high-temperature clinoenstatite (magnesium metasilicate)
functional: r2SCAN meta-GGA
shear modulus G: 68 GPa
elastic modulus (E): 172 GPa
experiment: MgSiO3 (perovskite): shear modulus = 177 GPa (single crystal, aggregate average, Brillouin spectroscopy); MgSiO3 (phase not stated): Young's modulus = 90 GPa (ceramic)

LaRhAl2 in Cmcm
functional: r2SCAN meta-GGA
shear modulus G: 37 GPa
elastic modulus (E): 97 GPa

WPd3 in P63/mmc
functional: r2SCAN meta-GGA
shear modulus G: 90 GPa
elastic modulus (E): 240 GPa

Cd(OH)F (cadmium hydroxyfluoride) in P2<sub>1</sub>2<sub>1</sub>2<sub>1</sub>, no. 19
functional: r2SCAN meta-GGA
shear modulus G: 27 GPa
elastic modulus (E): 73 GPa